Computed values

We ran r²SCAN+rVV10 on Pb2Bi2Te5 in P-3m1 and found that its shear elastic modulus is 21 GPa and its tensile modulus is 53 GPa.

We ran r2SCAN on the gadolinium beryllium silicide GdBeSi in No. 109 and found that its bulk modulus B_0 is 93 GPa.

When the lithium mercury oxide Li2HgO2 in No. 166 is calculated with DD-r²SCANH with spin-orbit coupling, the bandgap difference (lowest direct − fundamental, DD-r2SCANH) is 0.50 eV.

We ran r²SCAN+U on the titanium niobium oxide TiNb2O3 in No. 74 and found that its net spin moment is 0.0 μ_B/atom.